crystal  symmetry  theory  average of the 4 shortest interatomic distances from the N site [Å]
AlInGa2N3As  Cm, No. 8  DFT-HSE06  2.041